Simulation summary

U₂Ir₂Sn (space group No. 127), 193Ir Mössbauer parameters by r2SCAN => Ir Mössbauer isomer shift with respect to iridium metal 2.29 mm/s
ScIr₂Ga (space group No. 225), 193Ir Mössbauer parameters by r2SCAN => Ir Mössbauer isomer shift with respect to iridium metal -0.53 mm/s, quadrupolar splitting for Ir 0.00 mm/s